Relaxed structures from a DFT study of one Se atom on free-standing monolayer h-BN with a 21.8° tilt boundary of pentagons and heptagons, with N-N bonds; the relaxed defect's two sides differ

They can include metastable forms, forms that only their symmetry keeps from distorting, and reference structures, such as a clean host or a free molecule. Many lattices were held, and may come from another functional. Learned potentials proposed many of the starting structures, and made any amorphous part.

A sheet (48 B, 48 N and 1 Se atoms), relaxed in r2SCAN+rVV10:
97
Lattice="13.2472 0 0 0 19.3295 0 0 0 14" pbc="T T F"
N 2.92 19.316 5.561
N 5.16 0.702 5.742
B 3.786 1.093 5.697
B 3.787 18.206 5.665
N 5.164 18.599 5.718
N 11.8 0.707 5.84
B 10.42 1.104 5.795
N 9.928 2.411 5.753
N 7.585 1.373 5.947
B 6.174 1.684 5.932
N 3.301 2.385 5.922
N 3.296 16.912 5.885
B 1.531 19.323 5.861
B 8.144 0.01 6.02
N 9.561 0.013 5.992
N 0.969 1.362 6.013
B 12.821 1.707 5.997
B 8.5 2.536 5.955
B 10.903 3.428 6.036
B 6.172 17.641 6.035
N 0.962 17.959 6.022
B 1.881 2.521 6.072
N 5.685 3.062 6.107
N 12.319 3.081 6.056
B 1.874 16.789 6.072
B 4.275 3.404 6.165
N 8.032 3.874 6.212
B 4.271 15.907 6.194
N 5.683 16.26 6.204
N 7.574 17.98 6.172
N 1.409 3.861 6.316
B 6.619 4.141 6.32
B 0.001 4.152 6.327
B 12.84 17.639 6.31
N 10.422 4.743 6.357
N 1.404 15.459 6.381
N 12.31 16.279 6.377
B 8.487 16.832 6.36
N 9.918 16.984 6.43
B 10.387 18.285 6.36
N 11.811 18.724 6.421
N 3.796 4.72 6.485
B 8.985 4.941 6.451
N 3.792 14.591 6.524
B 6.612 15.189 6.483
B 13.243 15.186 6.505
N 8.023 15.477 6.502
B 10.899 15.945 6.505
B 2.362 4.925 6.56
N 6.151 5.477 6.632
N 12.777 5.49 6.611
B 2.358 14.389 6.608
B 4.746 5.783 6.727
B 11.371 5.798 6.655
N 6.147 13.842 6.747
B 8.978 14.408 6.732
N 10.416 14.61 6.68
N 8.507 6.236 6.85
B 4.742 13.53 6.788
N 12.773 13.842 6.768
N 1.882 6.229 6.921
B 7.086 6.527 6.928
B 11.368 13.535 6.858
B 0.462 6.53 6.954
N 10.906 7.123 7.002
B 0.461 12.785 7.034
N 1.881 13.083 6.975
N 8.5 13.09 7.034
N 4.282 7.113 7.059
N 4.28 12.193 7.096
N 10.903 12.195 7.134
B 7.08 12.791 7.056
B 2.856 7.242 7.239
B 9.48 7.247 7.18
B 11.816 8.254 7.242
N 6.602 7.868 7.271
N 13.225 7.871 7.287
B 5.192 8.251 7.258
B 5.19 11.054 7.293
B 11.815 11.053 7.3
N 6.599 11.438 7.347
N 13.225 11.435 7.333
B 2.854 12.062 7.272
B 9.476 12.064 7.313
N 4.641 9.65 7.422
N 11.264 9.651 7.416
B 7.597 8.816 7.632
N 2.372 8.471 7.718
N 8.996 8.466 7.685
B 0.973 8.82 7.652
B 3.203 9.649 7.666
B 9.825 9.645 7.656
B 0.973 10.477 7.668
B 7.594 10.474 7.673
N 2.372 10.826 7.736
N 8.993 10.82 7.747
Se 11.951 18.796 8.439

A sheet (48 B, 48 N and 1 Se atoms), relaxed in r2SCAN+rVV10:
97
Lattice="13.2472 0 0 0 19.3295 0 0 0 14" pbc="T T F"
N 2.915 0 5.674
N 9.544 19.327 5.672
N 5.155 0.718 5.835
B 3.783 1.115 5.776
B 10.406 1.103 5.84
B 10.405 18.217 5.782
N 11.786 18.615 5.833
N 11.781 0.713 5.889
B 3.779 18.226 5.854
N 5.151 18.616 5.882
B 8.15 19.327 5.949
B 1.55 0.061 6.033
N 3.294 2.409 5.995
N 9.918 16.927 6.023
N 0.958 1.397 6.067
N 7.581 1.357 6.122
B 6.172 1.684 6.094
B 12.795 1.693 6.103
N 9.916 2.389 6.089
N 3.295 16.94 6.123
B 6.172 17.647 6.115
N 7.583 17.964 6.102
B 1.87 2.55 6.154
B 8.49 2.517 6.232
B 8.491 16.802 6.192
B 12.754 17.643 6.182
N 5.68 3.061 6.29
N 12.3 3.064 6.311
B 4.268 3.413 6.304
B 10.886 15.914 6.322
N 5.68 16.272 6.332
N 12.3 16.26 6.309
N 0.952 17.996 6.305
B 10.889 3.403 6.365
B 4.272 15.926 6.39
B 1.897 16.789 6.358
N 1.399 3.876 6.456
N 8.022 3.851 6.523
B 13.233 4.14 6.548
N 1.398 15.461 6.538
N 8.023 15.47 6.496
B 6.61 4.131 6.566
N 3.788 4.726 6.646
B 6.612 15.196 6.576
B 13.233 15.188 6.579
N 10.409 4.716 6.7
B 2.353 4.934 6.719
B 8.974 14.401 6.74
N 3.788 14.612 6.719
N 10.409 14.602 6.657
B 8.974 4.917 6.776
B 2.354 14.399 6.783
N 6.142 5.471 6.87
N 12.765 5.475 6.864
B 4.737 5.784 6.921
B 11.359 5.78 6.944
B 11.359 13.54 6.921
N 12.765 13.85 6.864
N 6.143 13.858 6.884
B 4.738 13.547 6.959
N 1.874 6.232 7.105
N 8.496 6.221 7.143
N 1.873 13.093 7.132
N 8.497 13.098 7.116
B 0.452 6.527 7.161
B 7.075 6.521 7.181
N 4.274 7.118 7.242
N 10.897 12.205 7.238
B 0.452 12.797 7.172
B 7.076 12.802 7.172
N 10.896 7.115 7.26
N 4.274 12.209 7.265
B 2.847 7.249 7.415
B 9.469 7.244 7.436
B 5.184 8.257 7.446
B 11.806 8.257 7.446
B 11.806 11.065 7.439
B 2.847 12.075 7.435
B 9.47 12.076 7.413
N 6.593 7.871 7.488
N 13.216 7.874 7.478
B 5.184 11.067 7.451
N 13.216 11.449 7.481
N 6.593 11.452 7.48
N 4.635 9.662 7.589
N 11.257 9.661 7.583
B 0.964 8.831 7.818
B 7.587 8.832 7.82
B 3.195 9.66 7.828
B 9.817 9.662 7.82
B 0.964 10.49 7.821
B 7.588 10.492 7.813
N 2.364 8.483 7.884
N 8.986 8.484 7.887
N 2.363 10.838 7.89
N 8.987 10.84 7.873
Se 1.03 18.273 8.328

A sheet (48 B, 48 N and 1 Se atoms, net moment 2 μB), relaxed in r2SCAN+rVV10:
97
Lattice="13.2472 0 0 0 19.3295 0 0 0 14" pbc="T T F"
N 2.915 -0.002 5.356
N 9.537 -0.002 5.408
B 3.778 1.107 5.519
B 10.4 1.107 5.538
B 3.778 18.22 5.525
N 5.151 0.714 5.585
N 11.776 0.713 5.581
B 10.4 18.221 5.552
N 5.151 18.613 5.588
N 11.775 18.614 5.588
B 1.532 -0.001 5.667
B 8.145 0 5.69
N 0.956 1.359 5.845
B 6.167 1.68 5.838
B 12.788 1.679 5.839
N 3.288 2.394 5.777
N 9.911 2.394 5.784
N 3.287 16.935 5.788
N 9.91 16.937 5.813
B 6.167 17.649 5.85
B 12.787 17.649 5.849
N 7.577 1.36 5.85
B 1.867 2.522 5.947
B 8.486 2.52 5.945
N 0.955 17.969 5.85
N 7.576 17.971 5.865
N 5.674 3.056 6.045
B 1.867 16.806 5.957
B 8.485 16.812 5.972
N 12.298 3.054 6.05
B 4.262 3.4 6.079
B 10.885 3.401 6.08
B 4.262 15.929 6.094
B 10.884 15.93 6.107
N 5.673 16.275 6.063
N 12.297 16.276 6.068
N 8.017 3.852 6.243
N 1.395 3.849 6.256
B 6.605 4.128 6.304
B 13.229 4.125 6.313
B 6.604 15.204 6.329
B 13.228 15.204 6.33
N 1.394 15.48 6.269
N 8.016 15.481 6.276
N 3.781 4.712 6.425
N 10.405 4.714 6.419
N 3.781 14.618 6.441
N 10.405 14.618 6.45
B 2.347 4.915 6.502
B 8.97 4.918 6.491
B 2.347 14.414 6.516
B 8.969 14.416 6.523
N 6.137 5.467 6.607
N 12.761 5.465 6.614
N 6.136 13.864 6.631
N 12.761 13.865 6.632
B 4.732 5.777 6.674
B 11.355 5.777 6.673
B 4.731 13.554 6.693
B 11.355 13.554 6.696
N 1.868 6.221 6.866
N 8.491 6.223 6.855
B 0.447 6.519 6.91
B 7.07 6.521 6.901
B 0.447 12.81 6.923
B 7.07 12.81 6.926
N 1.868 13.108 6.88
N 8.491 13.109 6.884
N 4.268 7.114 6.983
N 10.892 7.115 6.981
N 4.268 12.215 6.998
N 10.892 12.215 6.999
B 9.464 7.246 7.149
B 2.841 7.245 7.155
N 6.587 7.872 7.205
N 13.211 7.871 7.21
B 5.178 8.258 7.172
B 11.801 8.257 7.173
B 5.178 11.071 7.183
B 11.801 11.071 7.182
N 6.587 11.457 7.221
N 13.211 11.457 7.219
B 2.841 12.083 7.167
B 9.464 12.084 7.17
N 4.629 9.664 7.313
N 11.253 9.664 7.313
B 0.958 8.833 7.538
B 7.582 8.834 7.536
B 3.189 9.663 7.545
B 9.812 9.663 7.545
B 0.958 10.493 7.543
B 7.582 10.493 7.544
N 2.357 8.486 7.601
N 8.981 8.486 7.598
N 2.357 10.84 7.608
N 8.981 10.84 7.611
Se 1.043 0.012 8.644

A sheet (48 B, 48 N and 1 Se atoms), relaxed in r2SCAN+rVV10:
97
Lattice="13.2472 0 0 0 19.3295 0 0 0 14" pbc="T T F"
Se 11.788 18.314 4.88
B 10.39 18.199 6.666
N 9.54 0.015 6.834
N 2.922 0.008 6.901
N 11.832 18.653 6.86
B 3.788 1.118 7.027
N 5.162 0.724 7.076
N 9.924 16.935 7.138
B 3.787 18.232 7.056
N 5.159 18.623 7.099
B 1.534 0.008 7.186
B 10.388 1.06 7.239
B 8.16 19.324 7.174
N 11.774 0.677 7.291
N 3.295 2.405 7.286
N 3.297 16.948 7.322
B 12.829 17.614 7.277
B 6.181 17.653 7.317
N 7.589 17.966 7.288
N 0.962 1.361 7.369
B 6.178 1.675 7.39
B 8.508 16.813 7.371
N 0.963 17.977 7.374
N 7.583 1.339 7.458
B 12.806 1.663 7.477
B 1.873 2.525 7.474
B 10.884 15.948 7.528
N 5.685 16.28 7.537
B 1.878 16.817 7.483
N 9.917 2.318 7.631
N 5.684 3.05 7.607
B 4.272 3.403 7.612
B 4.275 15.937 7.594
N 12.307 16.29 7.556
B 8.487 2.48 7.663
N 8.034 15.491 7.725
N 12.307 3.013 7.771
N 1.402 3.843 7.822
B 6.622 15.213 7.793
B 13.239 15.215 7.837
N 1.403 15.491 7.781
B 10.891 3.343 7.859
N 8.023 3.821 7.923
B 6.613 4.114 7.908
N 3.792 14.625 7.933
N 10.416 14.641 7.917
B 13.239 4.103 7.956
N 3.79 4.713 7.965
B 2.358 14.423 8.017
B 8.981 14.427 7.979
N 10.414 4.67 8.142
B 2.356 4.914 8.054
N 6.15 13.873 8.099
N 12.77 13.88 8.137
B 8.977 4.885 8.175
N 12.77 5.443 8.249
N 6.146 5.46 8.184
B 4.741 5.776 8.223
B 4.745 13.561 8.172
B 11.363 13.573 8.183
B 11.364 5.751 8.327
N 8.504 13.119 8.344
N 1.877 6.219 8.419
B 0.456 12.822 8.423
B 7.083 12.819 8.388
N 1.878 13.118 8.376
N 8.5 6.207 8.477
B 0.456 6.513 8.484
B 7.079 6.514 8.482
N 4.278 7.117 8.515
N 4.28 12.223 8.481
N 10.903 12.23 8.482
N 10.902 7.102 8.578
B 9.475 12.095 8.636
B 2.851 7.249 8.686
B 9.473 7.24 8.733
N 6.596 7.874 8.745
B 5.188 8.262 8.694
B 11.81 8.257 8.721
B 5.189 11.079 8.665
B 11.811 11.083 8.678
N 6.598 11.466 8.689
N 13.22 11.468 8.717
B 2.853 12.092 8.655
N 13.22 7.872 8.751
N 4.641 9.672 8.812
N 11.264 9.671 8.822
B 0.969 8.843 9.05
B 7.591 8.845 9.045
B 3.201 9.673 9.043
B 9.822 9.675 9.041
B 0.969 10.504 9.037
B 7.592 10.504 9.015
N 2.369 8.497 9.113
N 8.989 8.5 9.12
N 2.369 10.85 9.096
N 8.991 10.852 9.073

A sheet (48 B, 48 N and 1 Se atoms), relaxed in r2SCAN+rVV10:
97
Lattice="13.2472 0 0 0 19.3295 0 0 0 14" pbc="T T F"
Se 0.817 17.819 4.954
B 1.542 0.041 6.941
N 2.948 0.002 6.864
N 9.543 0.003 6.944
N 11.781 0.72 7.02
B 3.802 1.108 7.025
B 10.407 1.115 6.979
N 0.959 17.938 6.99
B 3.803 18.218 6.969
N 5.168 0.711 7.116
N 3.316 16.911 7.116
B 12.757 17.617 7.139
B 10.402 18.236 7.124
N 5.168 18.614 7.083
B 8.15 0.006 7.191
N 0.964 1.377 7.165
B 12.8 1.7 7.182
N 3.304 2.402 7.209
N 9.918 2.414 7.154
B 1.901 16.736 7.152
N 11.771 18.632 7.154
N 7.589 1.371 7.307
B 6.182 1.687 7.312
B 1.877 2.536 7.308
B 6.181 17.644 7.319
B 8.497 2.534 7.351
N 12.309 3.079 7.368
B 10.896 3.425 7.418
B 4.283 15.905 7.44
N 12.302 16.255 7.436
N 9.917 16.947 7.35
N 7.585 17.974 7.367
N 5.685 3.064 7.488
B 4.275 3.412 7.501
N 1.406 15.44 7.512
B 10.891 15.922 7.549
N 5.689 16.263 7.479
B 8.493 16.815 7.471
N 1.405 3.868 7.6
N 8.028 3.867 7.64
B 13.24 4.149 7.64
B 13.237 15.176 7.631
B 6.617 4.139 7.721
N 3.795 14.587 7.749
B 6.617 15.191 7.749
N 8.026 15.476 7.729
N 3.792 4.726 7.819
N 10.417 4.736 7.767
B 2.361 14.38 7.802
B 2.357 4.929 7.875
B 8.982 4.934 7.869
N 10.414 14.607 7.869
N 6.148 5.478 8.019
N 12.772 5.486 7.957
B 11.367 5.795 8.028
B 4.744 13.533 8.047
N 6.148 13.848 8.025
N 12.772 13.845 7.967
B 8.979 14.408 7.958
B 4.742 5.787 8.081
B 11.366 13.54 8.08
N 1.88 13.088 8.204
N 1.878 6.232 8.251
N 8.504 6.235 8.25
B 0.457 6.531 8.284
B 7.083 6.53 8.312
B 0.459 12.793 8.264
B 7.081 12.8 8.34
N 8.501 13.1 8.308
N 4.279 7.121 8.397
N 10.903 7.125 8.364
N 4.28 12.2 8.366
N 10.903 12.208 8.403
B 2.852 12.071 8.53
B 2.851 7.25 8.565
B 9.478 7.253 8.551
N 6.6 7.877 8.628
N 13.222 7.877 8.607
B 5.189 8.26 8.593
B 11.813 8.262 8.569
B 5.19 11.064 8.587
B 11.813 11.066 8.579
N 6.598 11.45 8.644
N 13.223 11.449 8.594
B 9.477 12.078 8.593
N 4.639 9.662 8.732
N 11.264 9.664 8.723
B 0.969 10.493 8.944
N 2.367 8.486 9.027
N 8.996 8.484 9.027
B 0.968 8.834 8.954
B 7.596 8.833 8.97
B 3.198 9.663 8.963
B 9.826 9.662 8.972
B 7.595 10.491 8.981
N 2.368 10.842 9.009
N 8.995 10.839 9.046

A sheet (48 B, 48 N and 1 Se atoms, net moment 2 μB), relaxed in r2SCAN+rVV10:
97
Lattice="13.2472 0 0 0 19.3295 0 0 0 14" pbc="T T F"
Se 12.239 19.317 4.583
N 2.933 -0.002 7.213
N 9.558 -0.002 7.221
B 3.797 1.107 7.343
B 10.417 1.107 7.345
N 5.171 0.715 7.391
N 11.798 0.71 7.408
B 3.797 18.221 7.356
B 10.417 18.22 7.352
N 5.171 18.613 7.399
N 11.798 18.618 7.414
B 1.544 0 7.498
B 8.164 -0.001 7.488
N 7.597 1.361 7.646
B 6.187 1.683 7.633
N 3.307 2.395 7.591
N 9.932 2.394 7.588
N 3.308 16.935 7.614
N 9.932 16.934 7.603
B 6.187 17.647 7.648
N 0.977 1.359 7.675
B 12.821 1.685 7.655
B 8.505 2.521 7.742
B 12.821 17.645 7.668
N 0.977 17.97 7.685
N 7.598 17.968 7.656
B 1.885 2.52 7.761
N 5.695 3.059 7.838
B 1.885 16.81 7.781
B 8.505 16.809 7.759
N 12.32 3.054 7.857
B 4.282 3.404 7.876
B 10.907 3.402 7.882
B 4.282 15.928 7.903
B 10.907 15.929 7.905
N 5.695 16.273 7.862
N 12.32 16.277 7.879
N 8.038 3.854 8.038
N 1.415 3.852 8.058
B 0.004 4.129 8.116
B 6.625 4.131 8.096
B 0.004 15.203 8.141
B 6.626 15.201 8.122
N 1.415 15.479 8.084
N 8.038 15.478 8.062
N 3.803 4.717 8.217
N 10.427 4.715 8.219
N 3.803 14.616 8.247
N 10.427 14.617 8.245
B 2.368 4.919 8.298
B 8.991 4.919 8.288
B 2.368 14.413 8.326
B 8.991 14.413 8.313
N 6.158 5.47 8.4
N 12.782 5.468 8.415
N 6.158 13.862 8.426
N 12.782 13.864 8.44
B 4.753 5.78 8.467
B 11.377 5.779 8.474
B 4.753 13.551 8.493
B 11.377 13.553 8.498
N 1.889 6.224 8.663
N 8.513 6.224 8.653
B 0.468 6.522 8.71
B 7.092 6.523 8.698
B 0.469 12.809 8.732
B 7.092 12.808 8.72
N 1.889 13.107 8.687
N 8.513 13.107 8.677
N 4.29 7.117 8.78
N 10.914 7.116 8.782
N 4.29 12.214 8.8
N 10.914 12.215 8.801
B 9.486 7.247 8.95
B 2.863 7.247 8.955
N 6.609 7.873 9.003
N 13.232 7.872 9.014
B 5.199 8.259 8.972
B 11.823 8.258 8.977
B 5.199 11.071 8.983
B 11.823 11.071 8.988
N 6.609 11.456 9.019
N 13.232 11.456 9.028
B 2.863 12.083 8.974
B 9.486 12.083 8.968
N 4.651 9.664 9.115
N 11.274 9.664 9.117
B 0.981 8.833 9.346
B 7.603 8.834 9.336
B 9.834 9.663 9.348
B 7.603 10.493 9.344
N 2.38 8.486 9.407
N 9.002 8.486 9.4
B 3.211 9.663 9.351
B 0.98 10.493 9.352
N 2.38 10.84 9.417
N 9.002 10.841 9.411

A sheet (48 B, 48 N and 1 Se atoms), relaxed in r2SCAN+rVV10:
97
Lattice="13.2472 0 0 0 19.3295 0 0 0 14" pbc="T T F"
N 2.379 8.487 4.901
N 8.984 8.489 4.893
B 0.979 8.835 4.936
B 9.818 9.665 4.938
B 0.979 10.495 4.936
N 2.379 10.843 4.901
N 8.984 10.841 4.894
B 7.587 8.834 4.976
B 3.209 9.665 4.97
B 7.587 10.496 4.977
N 11.265 9.665 5.131
N 13.225 7.865 5.217
B 11.813 8.247 5.243
N 4.648 9.665 5.204
B 11.812 11.083 5.243
N 13.225 11.464 5.217
B 2.859 7.235 5.325
B 9.471 7.226 5.268
N 6.597 7.858 5.279
B 5.191 8.249 5.327
B 5.191 11.081 5.327
N 6.597 11.471 5.28
B 2.858 12.095 5.324
B 9.471 12.103 5.269
N 10.903 7.091 5.4
N 10.903 12.238 5.401
N 8.5 6.19 5.533
B 0.463 6.508 5.495
B 7.08 6.495 5.534
N 4.284 7.1 5.505
N 4.284 12.23 5.504
B 0.463 12.822 5.494
B 7.08 12.834 5.535
N 8.5 13.139 5.533
N 1.884 6.203 5.58
N 1.884 13.126 5.579
N 12.773 5.447 5.733
B 11.364 5.743 5.674
B 11.364 13.586 5.673
N 12.773 13.882 5.732
N 6.152 5.435 5.834
B 4.747 5.755 5.799
B 4.747 13.575 5.799
N 6.152 13.895 5.835
N 10.41 4.67 5.917
B 8.976 4.873 5.864
B 8.976 14.456 5.864
N 10.41 14.66 5.915
B 2.36 4.9 5.975
B 2.36 14.43 5.974
N 8.036 3.8 6.133
B 6.622 4.089 6.13
B 13.244 4.13 6.097
N 3.796 4.692 6.063
N 3.796 14.637 6.062
B 6.621 15.24 6.13
B 13.244 15.2 6.095
N 8.036 15.53 6.132
N 1.402 15.486 6.248
B 10.887 3.379 6.339
N 1.403 3.845 6.25
B 10.886 15.951 6.336
N 5.691 3.028 6.447
N 12.305 3.094 6.405
B 4.272 3.381 6.431
B 4.272 15.949 6.43
N 12.304 16.236 6.401
N 5.691 16.302 6.447
B 8.514 2.479 6.496
B 8.514 16.851 6.494
N 7.617 1.332 6.705
B 6.191 1.655 6.7
N 9.935 2.344 6.681
B 1.853 2.526 6.657
B 1.853 16.805 6.655
N 9.935 16.986 6.678
B 6.191 17.674 6.7
N 7.617 17.998 6.704
N 3.287 2.393 6.781
N 3.286 16.937 6.778
N 0.911 1.402 6.933
N 0.911 17.928 6.931
B 8.232 0 6.96
N 5.154 0.715 6.981
N 5.154 18.615 6.98
B 1.47 0 7.095
B 3.773 1.106 7.053
B 12.784 1.888 7.063
B 12.783 17.442 7.061
B 3.772 18.224 7.051
N 2.9 0 7.227
B 10.418 1.211 7.401
B 10.417 18.118 7.4
N 9.616 0 7.453
N 11.776 1.292 7.902
N 11.776 18.036 7.9
Se 12.239 -0.001 9.107

A sheet (48 B, 48 N and 1 Se atoms), relaxed in r2SCAN+rVV10:
97
Lattice="13.2472 0 0 0 19.3295 0 0 0 14" pbc="T T F"
N 2.406 8.533 4.985
B 1 8.878 5.031
N 8.978 8.519 5.109
B 0.992 10.532 5.135
N 8.966 10.879 5.133
B 7.584 8.867 5.218
B 3.224 9.712 5.16
B 9.805 9.701 5.154
B 7.57 10.533 5.24
N 2.393 10.892 5.153
N 13.236 7.914 5.326
N 11.254 9.691 5.339
B 2.886 7.283 5.416
B 11.818 8.288 5.425
B 9.474 7.268 5.518
N 6.608 7.888 5.541
B 5.202 8.282 5.55
N 4.651 9.695 5.459
B 11.804 11.089 5.524
N 13.224 11.452 5.517
B 0.48 6.57 5.626
N 10.907 7.14 5.637
N 6.586 11.495 5.613
B 9.448 12.118 5.591
N 1.907 6.262 5.663
N 4.303 7.124 5.655
B 5.185 11.104 5.675
B 2.859 12.09 5.737
N 8.514 6.228 5.826
B 7.096 6.526 5.803
N 10.881 12.223 5.756
B 7.056 12.847 5.942
N 8.473 13.142 5.923
N 12.786 5.537 5.966
B 4.777 5.78 5.969
B 11.37 5.81 5.961
N 4.277 12.229 5.957
B 0.46 12.751 5.986
B 2.4 4.984 6.09
N 6.179 5.451 6.083
N 1.879 13.067 6.117
N 3.828 4.714 6.192
B 8.991 4.926 6.22
B 11.339 13.513 6.218
N 10.421 4.745 6.293
N 6.135 13.887 6.35
N 1.436 3.982 6.437
B 6.655 4.105 6.424
B 0.018 4.26 6.396
B 4.73 13.559 6.36
N 12.755 13.733 6.39
B 8.942 14.425 6.376
N 8.072 3.833 6.523
N 10.37 14.571 6.515
B 4.313 3.405 6.605
N 5.72 3.029 6.695
B 2.348 14.304 6.71
B 6.594 15.226 6.706
N 8.015 15.508 6.705
B 10.896 3.482 6.785
N 3.781 14.579 6.776
B 8.555 2.514 6.949
B 1.919 2.732 6.906
N 12.323 3.276 6.851
B 6.194 1.649 7.04
N 3.318 2.439 6.971
B 13.225 14.92 7.042
N 7.641 1.353 7.142
B 10.833 15.771 7.142
N 5.659 16.278 7.091
B 8.506 16.818 7.118
N 9.991 2.408 7.178
N 1.383 15.232 7.221
B 4.234 15.903 7.197
N 5.109 0.713 7.298
B 6.149 17.667 7.277
N 7.603 17.999 7.261
B 8.265 0.013 7.42
B 3.738 1.141 7.353
N 0.98 1.758 7.385
N 9.93 16.896 7.397
B 12.813 2.106 7.491
N 12.221 15.826 7.491
N 5.069 18.612 7.497
N 3.246 16.855 7.7
B 3.666 18.219 7.725
N 9.69 0.021 7.834
N 2.806 0.089 7.758
B 10.536 1.209 7.795
B 1.437 0.508 7.854
B 1.814 16.486 7.873
B 10.471 18.128 7.924
N 11.942 1.249 8.21
B 12.722 16.937 8.191
N 11.818 18.019 8.428
N 0.805 17.234 8.543
Se 13.084 19.214 9.015

A sheet (48 B, 48 N and 1 Se atoms), relaxed in r2SCAN+rVV10:
97
Lattice="13.2472 0 0 0 19.3295 0 0 0 14" pbc="T T F"
N 2.395 8.54 5.276
N 8.989 8.529 5.332
B 0.989 8.895 5.346
B 7.591 8.878 5.427
B 3.211 9.724 5.415
B 9.806 9.713 5.437
B 0.97 10.548 5.442
N 2.372 10.906 5.423
N 8.972 10.896 5.426
B 7.572 10.545 5.488
N 13.237 7.96 5.74
N 4.642 9.709 5.705
N 11.244 9.702 5.68
B 2.885 7.33 5.811
B 9.481 7.29 5.794
N 6.613 7.905 5.767
B 5.207 8.304 5.815
B 11.815 8.319 5.798
B 5.176 11.104 5.94
B 11.791 11.072 5.939
N 13.207 11.437 5.923
N 6.579 11.491 5.889
N 4.308 7.166 6.005
N 10.906 7.18 6.002
B 9.444 12.09 6.006
N 8.521 6.25 6.091
B 7.103 6.547 6.061
B 2.837 12.069 6.07
N 1.915 6.356 6.22
B 0.489 6.663 6.18
N 4.261 12.213 6.256
N 10.864 12.176 6.256
B 7.046 12.824 6.285
N 6.188 5.487 6.394
B 4.787 5.838 6.372
B 11.376 5.888 6.438
N 8.467 13.099 6.362
B 9.001 4.955 6.51
B 0.435 12.689 6.505
N 12.795 5.676 6.622
N 1.856 12.997 6.565
B 6.666 4.139 6.729
N 10.429 4.805 6.678
B 4.71 13.534 6.671
N 6.114 13.859 6.671
N 8.082 3.852 6.771
N 3.845 4.816 6.753
B 2.418 5.122 6.755
B 11.313 13.401 6.867
B 8.928 14.338 6.924
B 6.571 15.188 7.048
B 8.567 2.506 7.096
N 5.739 3.073 7.055
B 4.342 3.499 7.133
B 10.911 3.523 7.099
B 0.034 4.43 7.125
N 12.73 13.604 7.077
N 3.756 14.544 7.098
N 10.009 2.382 7.22
B 2.331 14.22 7.156
N 10.341 14.436 7.225
N 7.991 15.43 7.177
N 12.023 0.985 7.323
N 7.658 1.329 7.273
B 6.215 1.665 7.292
N 1.463 4.18 7.255
N 5.633 16.264 7.333
B 10.589 1.074 7.412
N 12.325 3.397 7.396
B 4.208 15.894 7.413
Se 13.109 18.753 7.395
B 6.134 17.655 7.49
N 7.594 17.953 7.529
B 8.279 19.291 7.5
N 5.125 0.737 7.559
B 12.85 2.092 7.564
N 3.362 2.559 7.587
B 1.964 2.897 7.627
B 8.477 16.737 7.574
N 5.056 18.621 7.615
B 3.771 1.201 7.707
N 9.744 19.252 7.666
B 13.194 14.773 7.773
N 1.376 15.105 7.764
N 3.201 16.873 7.793
B 3.642 18.238 7.793
N 2.822 0.117 7.88
B 1.456 0.526 7.891
N 1.012 1.86 7.879
B 10.787 15.613 7.908
N 9.872 16.773 7.999
B 1.806 16.456 8.087
B 10.476 18.067 8.116
N 12.176 15.637 8.36
N 0.805 17.313 8.608
N 11.845 18.093 8.613
B 12.696 16.912 8.724
